CuAgYLa, slab cut parallel to the (110) plane, about 8 Å thick, with Au for the outermost Ag
functional: HSE06 hybrid DFT
density of states N(E) averaged over approximately EF ± 0.2 eV: 0.642 states/eV per atom

Al3NbTi2 (P-3m1, trigonal)
functional: v2-sregTM
density of states N(E) averaged over approximately EF ± 0.2 eV: 0.624 states/eV per atom